Calculations on SrC8 in P6/mmm with r2SCAN meta-GGA yield a reflectance (450 nm) of 50 %, a reflectance (550 nm) of 55 %, a reflectance (633 nm) of 61 % and a reflectance (650 nm) of 63 %.

With r²SCAN+rVV10, we obtain for C30H28Co2N6O10 in P-1 a volume of 9.3 Å³ per atom.